r2SCAN meta-GGA run on half-Heusler MgCuSb, keeping the MgRhSb lattice (remark: without LO-TO splitting) finished: highest optical phonon frequency at Γ = 211 1/cm
SevenNet-l3i5 (machine-learned potential) run on IrRhZnAl (F-43m), -2.4% biaxial strain in the (110) plane (remark: without LO-TO splitting) finished: highest optical phonon frequency at Γ = 314 1/cm
GAM run on Al2AsSb (P-4m2) (remark: without LO-TO splitting) finished: highest optical phonon frequency at Γ = 343 1/cm
HSE06 hybrid DFT run on RbNaAuBi (Ama2, no. 40) (remark: without LO-TO splitting) finished: highest optical phonon frequency at Γ = 152 1/cm
GGA-PBEsol run on BaCaAg2Sn2 (Imm2, no. 44) (remark: without LO-TO splitting) finished: highest optical phonon frequency at Γ = 161 1/cm
r2SCAN meta-GGA run on Ca3BBiO3 (P63/mmc, no. 194), keeping the Ca3BSbO3 lattice (remark: without LO-TO splitting) finished: highest optical phonon frequency at Γ = 1277 1/cm
r2SCAN meta-GGA run on Ti2RhPtGe2 (P-6m2, no. 187) (remark: without LO-TO splitting) finished: highest optical phonon frequency at Γ = 288 1/cm
GGA-PBEsol run on TaNb2N3 (P4/mmm, no. 123) (remark: without LO-TO splitting) finished: highest optical phonon frequency at Γ = 556 1/cm